First-principles data

## wurtzite Ga<sub>0.75</sub>Sc<sub>0.25</sub>N alloyed with Lu at 4.17% of the cation sites, stress-free, one quasi-random Ga34Sc12Lu2N48 cell
r²SCAN+rVV10 results
average Born dynamical charge of N transverse to the c axis: -2.79 e
mean Z*<sub>∥</sub>(N), parallel to c: -2.93 e